Simulation summary

## bare m-HfO2(-111) surface, surface Hf atom (bonded to 6 O, and to Se of the adsorbate; 1.3 Å below the adsorbate-free surface's top heavy atom; one of 2 alike) beside reacted H2Se (split into HSe (on Hf) and H (on O)), coverage 0.76 per nm²
PBEsol ΔSCF on r²SCAN+rVV10 geometries results
remark: its lab check passed, but had no case like this; other products may be lower; less sure for a transition metal in a compound
Hf 4f7/2 binding energy shift relative to the substrate peak: 0.01 eV

## fluorine-terminated (101) surface of α-cristobalite SiO2 with 4.9 F atoms/nm², Hf atom (bonded to 4 N, and to F of the surface) of intact adsorbed Hf(NEtMe)4, coverage 0.61 per nm²
HSE06 ΔSCF on r²SCAN+rVV10 geometries results
remark: not checked against measurements; less sure for a transition metal in a compound
hafnium 4f7/2 photoemission binding-energy shift ΔEb, referenced to Hf bound to 4 N in tetrakis(ethylmethylamino)hafnium gas: 1.21 eV

## β-Si3N4 (0001) covered by 6.0 F and 6.0 NH per square nanometre, Hf atom (in C11H13Hf; bonded to 11 C, and to F of the surface) of reacted HfCp2Me2 (split into C11H13FHf (with F from the slab, with no bond to the surface) and CH3 (on Si)), coverage 0.67 per nm²
r²SCAN ΔSCF on r²SCAN+rVV10 geometries results
remark: not checked against measurements; other products may be lower; less sure for a transition metal in a compound
core-level Hf 4f7/2 binding-energy shift (relative to Hf bonded to 12 C in gaseous HfCp2Me2): 0.49 eV
initial-state part of the Hf 4f7/2 shift (relative to Hf bonded to 12 C in gaseous HfCp2Me2): 1.10 eV
final-state (screening) part of the Hf 4f7/2 shift (relative to Hf bonded to 12 C in gaseous HfCp2Me2): -0.61 eV

## bare monoclinic ZrO2(-111), Hf atom (bonded to 4 I, and to 2 O of the surface) of intact adsorbed HfI4, coverage 0.75 per nm²
r²SCAN ΔSCF on r²SCAN+rVV10 geometries results
remark: not checked against measurements; less sure for a transition metal in a compound
shift in Hf 4f7/2 core ionisation energy relative to hafnium attached to 4 I in HfI4 gas: -1.64 eV
initial-state part of BE(Hf 4f7/2) − BE(4f7/2 of Hf bonded to 4 I in HfI4 gas): -0.78 eV
core-hole screening part of the Hf 4f7/2 CLS relative to Hf coordinated to 4 I in an isolated HfI4 molecule: -0.86 eV

## clean (111) surface of platinum, Hf atom (in C6H18HfN3; bonded to 3 N, and to 3 Pt of the surface) of the adsorbed product of the step Hf(NMe2)4 → Hf(NMe2)3* + NMe2*, coverage 0.94 per nm²
RPBE ΔSCF on r²SCAN+rVV10 geometries results
remark: not checked against measurements; the program warned about the relaxation's electronic state; the product may have lower forms; less sure for a transition metal in a compound
ΔBE(Hf 4f7/2) + Φ(adsorbate-free surface), relative to Hf coordinated to 4 N in gaseous Hf(NMe2)4: 0.44 eV

## Mo(110) with half a monolayer of O adsorbed at three-fold hollows in a (2×1) pattern, Hf atom (bonded to 4 N, and to 2 O of the surface) of intact adsorbed Hf(NEtMe)4, coverage 0.55 per nm²
PBEsol ΔSCF on r²SCAN+rVV10 geometries results
remark: not checked against measurements; at best metastable, as a reacted form is lower; less sure for a transition metal in a compound
core-level Hf 4f7/2 binding-energy shift (relative to Hf bonded to 4 N in gaseous Hf(NEtMe)4, after adding the adsorbate-free surface's work function): 0.64 eV

## W(110) with half a monolayer of O adsorbed at three-fold hollows in a (2×1) pattern, Hf atom (in Cl3Hf; bonded to 3 Cl, and to 2 O and W of the surface) of the adsorbed product of the step HfCl4 → HfCl3* + Cl*, coverage 0.88 per nm²
PBEsol ΔSCF on r²SCAN+rVV10 geometries results
remark: not checked against measurements; the product may have lower forms; less sure for a transition metal in a compound
work-function-corrected Hf 4f7/2 binding energy shift vs. Hf with 4 bonded Cl neighbours in HfCl4 vapour (Φ of the adsorbate-free surface added): -2.66 eV